DFT results

wurtzite AlN in P63mc, Si on Al's site, charge +1, C3v symmetry, atom: the defect's Si, with 4 N as neighbours by PBEsol at r2SCAN's lattice -> Einstein wavenumber ν̃_E in the stiffest direction with the remaining atoms held fixed 547 1/cm